DFT results

Q: What does r²SCAN give for TmOs2 (P63/mmc, hexagonal)?
A: The σ_abs/V for a small spherical nanoparticle in water at λ = 400–700 nm is 11 μm²/μm³ and the σ_abs/V for a small spherical nanoparticle in water at λ = 700–1350 nm is 3.8 μm²/μm³.

Task: estimate the r²SCAN result for Ca2MgRh5B2 (P4/mbm, tetragonal).
Answer: σ_abs/V for a small spherical nanoparticle in water at λ = 400–700 nm 22 μm²/μm³ and σ_abs/V for a small spherical nanoparticle in water at λ = 700–1350 nm 6.6 μm²/μm³

Q: What does r²SCAN give for La2Zn4GaGe3 (P-4m2, tetragonal)?
A: The σ_abs/V for a small spherical nanoparticle in water at λ = 400–700 nm is 12 μm²/μm³ and the σ_abs/V for a small spherical nanoparticle in water at λ = 700–1350 nm is 4.4 μm²/μm³.

Q: What does r²SCAN give for Ba2Pt3CuZn4 (P-4m2)?
A: The σ_abs/V for a small spherical nanoparticle in water at λ = 400–700 nm is 22 μm²/μm³ and the σ_abs/V for a small spherical nanoparticle in water at λ = 700–1350 nm is 5.3 μm²/μm³.

Task: estimate the r²SCAN result for Ti8PdZn3 (P4/mmm, tetragonal).
Answer: σ_abs/V for a small spherical nanoparticle in water at λ = 400–700 nm 15 μm²/μm³ and σ_abs/V for a small spherical nanoparticle in water at λ = 700–1350 nm 3.8 μm²/μm³

Q: What does r²SCAN give for Li2Mg2NiIrSn2 (P-4m2, tetragonal)?
A: The σ_abs/V for a small spherical nanoparticle in water at λ = 400–700 nm is 22 μm²/μm³ and the σ_abs/V for a small spherical nanoparticle in water at λ = 700–1350 nm is 9.8 μm²/μm³.

Q: What does r²SCAN give for Ca2Pd5Zn2Bi (P4/mbm, tetragonal)?
A: The σ_abs/V for a small spherical nanoparticle in water at λ = 400–700 nm is 19 μm²/μm³ and the σ_abs/V for a small spherical nanoparticle in water at λ = 700–1350 nm is 4.1 μm²/μm³.

Task: estimate the r²SCAN result for NbAu8Al2 (C2/m, monoclinic).
Answer: σ_abs/V for a small spherical nanoparticle in water at λ = 400–700 nm 15 μm²/μm³ and σ_abs/V for a small spherical nanoparticle in water at λ = 700–1350 nm 3.9 μm²/μm³

Q: What does r²SCAN give for YMgCuAg (F-43m, cubic)?
A: The σ_abs/V for a small spherical nanoparticle in water at λ = 400–700 nm is 32 μm²/μm³ and the σ_abs/V for a small spherical nanoparticle in water at λ = 700–1350 nm is 4.5 μm²/μm³.

Task: estimate the r²SCAN result for TaRh6Pt5 (Cmmm, orthorhombic).
Answer: σ_abs/V for a small spherical nanoparticle in water at λ = 400–700 nm 9.6 μm²/μm³ and σ_abs/V for a small spherical nanoparticle in water at λ = 700–1350 nm 2.3 μm²/μm³

Q: What does r²SCAN give for ThSc3Ru4 (R-3m, rhombohedral)?
A: The σ_abs/V for a small spherical nanoparticle in water at λ = 400–700 nm is 12 μm²/μm³ and the σ_abs/V for a small spherical nanoparticle in water at λ = 700–1350 nm is 4.3 μm²/μm³.

Q: What does r²SCAN give for VMoCr2 (Fm-3m, cubic)?
A: The σ_abs/V for a small spherical nanoparticle in water at λ = 400–700 nm is 6.8 μm²/μm³ and the σ_abs/V for a small spherical nanoparticle in water at λ = 700–1350 nm is 4.6 μm²/μm³.

Q: What does r²SCAN give for NiIrP (F-43m, cubic)?
A: The σ_abs/V for a small spherical nanoparticle in water at λ = 400–700 nm is 19 μm²/μm³ and the σ_abs/V for a small spherical nanoparticle in water at λ = 700–1350 nm is 5.3 μm²/μm³.

Q: What does r²SCAN+rVV10 give for PdVSe5 (Cmcm)?
A: The σ_abs/V for a small spherical nanoparticle in water at λ = 400–700 nm is 15 μm²/μm³ and the σ_abs/V for a small spherical nanoparticle in water at λ = 700–1350 nm is 5.3 μm²/μm³.

Task: estimate the r²SCAN+rVV10 result for Sr6P2ON (C2/m).
Answer: σ_abs/V for a small spherical nanoparticle in water at λ = 400–700 nm 2.0 μm²/μm³ and σ_abs/V for a small spherical nanoparticle in water at λ = 700–1350 nm 14 μm²/μm³

Task: estimate the r²SCAN result for ScGeSe (P4/nmm, tetragonal).
Answer: σ_abs/V for a small spherical nanoparticle in water at λ = 400–700 nm 15 μm²/μm³ and σ_abs/V for a small spherical nanoparticle in water at λ = 700–1350 nm 5.4 μm²/μm³

Q: What does r²SCAN give for Ca2Ir4Ga3Sn (P-4m2)?
A: The σ_abs/V for a small spherical nanoparticle in water at λ = 400–700 nm is 18 μm²/μm³ and the σ_abs/V for a small spherical nanoparticle in water at λ = 700–1350 nm is 5.3 μm²/μm³.

Q: What does r²SCAN give for Nb2W3Mo4 (P-3m1, trigonal)?
A: The σ_abs/V for a small spherical nanoparticle in water at λ = 400–700 nm is 10 μm²/μm³ and the σ_abs/V for a small spherical nanoparticle in water at λ = 700–1350 nm is 3.9 μm²/μm³.

Q: What does r²SCAN+rVV10 give for AuSnTe (P213)?
A: The σ_abs/V for a small spherical nanoparticle in water at λ = 400–700 nm is 11 μm²/μm³ and the σ_abs/V for a small spherical nanoparticle in water at λ = 700–1350 nm is 4.9 μm²/μm³.

Q: What does r²SCAN give for LaRhGe (P21/c)?
A: The σ_abs/V for a small spherical nanoparticle in water at λ = 400–700 nm is 13 μm²/μm³ and the σ_abs/V for a small spherical nanoparticle in water at λ = 700–1350 nm is 4.4 μm²/μm³.

Q: What does r²SCAN give for CaSc3Zn4 (P4/mmm, tetragonal)?
A: The σ_abs/V for a small spherical nanoparticle in water at λ = 400–700 nm is 19 μm²/μm³ and the σ_abs/V for a small spherical nanoparticle in water at λ = 700–1350 nm is 8.8 μm²/μm³.

Task: estimate the r²SCAN result for La12YAl3 (P4/mmm, tetragonal).
Answer: σ_abs/V for a small spherical nanoparticle in water at λ = 400–700 nm 15 μm²/μm³ and σ_abs/V for a small spherical nanoparticle in water at λ = 700–1350 nm 3.5 μm²/μm³

Task: estimate the r²SCAN result for SrMgAgGa2 (Imm2, orthorhombic).
Answer: σ_abs/V for a small spherical nanoparticle in water at λ = 400–700 nm 16 μm²/μm³ and σ_abs/V for a small spherical nanoparticle in water at λ = 700–1350 nm 6.8 μm²/μm³

Task: estimate the r²SCAN result for TiAuZn (P-62m, hexagonal).
Answer: σ_abs/V for a small spherical nanoparticle in water at λ = 400–700 nm 16 μm²/μm³ and σ_abs/V for a small spherical nanoparticle in water at λ = 700–1350 nm 3.5 μm²/μm³